With r2SCAN, we obtain for the 12 O atoms (those within 4 Å of the defect) at an O vacancy (charge 0; the missing O was bonded to 3 In and 1 Ga; nearest metals Ga at 1.8 Å, In at 2.0 Å, In at 2.3 Å, In at 2.6 Å and Ga at 3.6 Å) in InGaZnO₄ (amorphous) (remark: not checked against measurements; a learned potential made the glass; it may ionize in a larger cell) a mean initial-state O 1s binding-energy shift (relative to the same atoms without the defect) of 0.08 eV.